- Ba4CaCuSi8B4O28 [Fmm2]: r²SCAN modulus of rigidity (G) 50 GPa, Young's modulus (Y) 127 GPa
- PbGe3Se4 [Pm]: r²SCAN modulus of rigidity (G) 17 GPa, Young's modulus (Y) 40 GPa